Simulation summary

* electron-attachment-induced fragmentation of vapor-phase SiF₃O into SiF₃⁻ and neutral O: CCSD(T)//ωB97X-D3(BJ) (remark: not checked against measurements) thermodynamic threshold energy at 0 K 2.56 eV
* In-Ga-Zn oxide (amorphous, 2:1:1 metal atomic ratio), Ga atom (bonded to 4 O; 2.73 Å from the defect) at interstitial H (charge +1; as a hydroxyl; nearest metals Ga at 2.3 Å, Zn at 2.5 Å, In at 2.7 Å, Ga at 2.7 Å and Zn at 2.8 Å): r²SCAN (remark: such values missed their lab check; a learned potential made the glass) ⁷¹Ga quadrupole coupling constant (C_Q) 16.7 MHz, electric field gradient asymmetry parameter 0.73
* clean (111) surface of platinum, reaction Ru(tmm)(CO)3 → C7H5O3Ru* + H* (by C-H scission; Ru(tmm)(CO)3 = tricarbonyl(trimethylenemethane)ruthenium) at a full inhibitor layer of aniline (bound by aniline → aniline*; 1.8 per nm²), 1.67 nm² cell: r2SCAN+rVV10 (remark: the inhibitors move aside, over an unknown barrier) interatomic distance between the reacting carbon and hydrogen atoms at the transition state 1.54 angstrom, interatomic distance between the reacting hydrogen and platinum atoms at the transition state 1.60 angstrom, interatomic distance between the reacting carbon and platinum atoms at the transition state 3.10 angstrom
* NH₂- and NH-covered beta-phase Si₃N₄(0001) (6.0 and 6.0 per nm², respectively), N atom (in CH5InN; bonded to 2 H and In; accepting 2 H bonds from N) of the adsorbed product of the step N-InMe2* + NH3 → N-InMe(NH2)* + CH4 (earlier: InMe3 binds at N-H and loses Me as CH4), coverage 0.67 per nm²: PBEsol ΔSCF on r2SCAN+rVV10 geometries (remark: not checked against measurements; the product may have lower forms) N 1s binding energy shift relative to N bonded to 3 H in gas-phase NH₃ -3.79 eV
* BN (F-43m), Sb on B's site, neutral, 1e20 defects/cm³: r2SCAN + T-matrix and Boltzmann transport (remark: this method missed its lab check) mean defect scattering rate of 3 THz phonons 4.4 ns⁻¹, mean defect scattering rate of 4 THz phonons 29 ns⁻¹, mean defect scattering rate of 6 THz phonons 680 ns⁻¹, mean defect scattering rate of 8 THz phonons 220 ns⁻¹, mean defect scattering rate of 12 THz phonons 230 ns⁻¹, mean defect scattering rate of 16 THz phonons 180 ns⁻¹
* O vacancy near the interface of SiO₂ on Si₀.₅Ge₀.₅(001) at the in-plane lattice constant of Si, 4.5 Å into the amorphous SiO2 from interface 2, at a site bonded to 2 Si: HSE (remark: one site in one model; one charge is only metastable; not converged with the cell's size; this method missed its lab check) (+2/0) charge transition level above the a-SiO₂ VBM 3.01 eV, CTL (+2/0) depth below the a-SiO₂ CBM 4.46 eV
* aluminum nitride (AlN), Pt_Al, neutral, 3 unpaired electrons, 1e20 defects/cm³, averaged over directions: r2SCAN + T-matrix and Boltzmann transport (remark: this method missed its lab check; leaves out scattering by the defect's spin or reorientation) phononic thermal conductivity kph at 200 K 149 W/(m·K), phononic thermal conductivity kph at 400 K 101 W/(m·K), phononic thermal conductivity kph at 600 K 75.0 W/(m·K)
* Ti on Hf's site in a stack of monoclinic HfO₂(010) between TiN(001) electrodes, 10.6 Å from the electrode's outer plane at interface 1, in the monoclinic HfO2, at a site bonded to 7 O, 9.4×10¹³ per cm²: HSE (remark: one site in one model) defect charge state in electronic equilibrium with the electrode -1 e, change in the electrode's Bader electron count caused by the defect -0.47, d(Ti–O), shortest bond of the Ti atom 1.98 angstrom, titanium Bader charge 2.10 e
* CH₃OH adsorbed on the Mo(110) surface precovered with 7.1 × 10^14 F atoms/cm², 1.12 nm² cell: optB88-vdW//rev-vdW-DF2 (remark: the same calculation in rev-vdW-DF2 missed its lab check on clean surfaces) adsorption energy E_ads (negative = bound) -0.98 eV, ΔΔE_ads vs. clean surface (positive = weaker binding) -0.11 eV
* NF3 adsorbed on amorphous InGaZnO4 with 6.9 OH per nm², coverage 0.86 per nm², reacted: split into NOF (with O from the surface, unbound), F (on Ga and Zn) and F (on Ga), 2 F-N bonds opened: RPBE-D3//r2SCAN+rVV10 (remark: not checked against measurements; one small patch, and a learned potential made the glass; the surface is metastable, as it has a lower form; other products may be lower) reactive adsorption energy relative to the gas-phase molecule (negative = exothermic) -4.38 eV
* intermediate in the aqueous oxidation of the Si-H bond of Si-H on the dimer of a nine-atom cage cut from Si(100) and capped with H (a cluster model of silicon) by H2O2, 3 further explicit waters, etchant at 1 mol/L, multistep oxidation; at this point: adduct: ωB97M-V/SMD//B3LYP-D4 WBI of the Si–H bond to the leaving group 0.89, intrinsic atomic orbital (IAO) charge on the Si center 0.36 e, net atomic charge of the leaving H from IAO population analysis -0.14 e, WBI(Si–O, new bond) 0.32
* hydroxylated monoclinic HfO2(-111), with 2.3 terminal OH and 2.3 bridging OH per nm², surface Hf atom (bonded to 6 O, and to F of the adsorbate; 2.0 Å below the adsorbate-free surface's top heavy atom) beside reacted HF (split into F (on Hf) and H (on O)), coverage 0.76 per nm²: HSE06 ΔSCF on r2SCAN+rVV10 geometries (remark: its lab check passed, but had no case like this; other products may be lower; less sure for a transition metal in a compound) Hf 4f7/2 relative binding energy (substrate line set to zero) 0.16 eV